Simulation summary

compound, case, theory, remark, "vacuum level (VL) shift due to the adsorbate, referenced to the adsorbate-free surface [eV]"
(2×1)-reconstructed Si(100) surface with each dimer atom capped by one F, "reacted Cl2 (split into 2 × Cl (on Si)), at a coverage of 0.85/nm²", r2SCAN on r2SCAN+rVV10 geometries, other products may be lower, -0.22